Calculated properties

We ran r2SCAN on an O atom (bonded to 2 In, 1 Ga and 1 Zn; 2.58 Å from the defect) at an O vacancy holding one H (charge +1; as H on metal; the missing O was bonded to 2 In and 2 Zn; nearest metals In at 2.0 Å, Zn at 2.2 Å, Zn at 2.2 Å, In at 2.6 Å and Zn at 3.2 Å) in amorphous InGaZnO4 (remark: such values missed their lab check; a learned potential made the glass) and found that its C_Q (e²qQ/h) of ¹⁷O is -2.51 MHz and its quadrupolar asymmetry parameter ηQ is 0.88.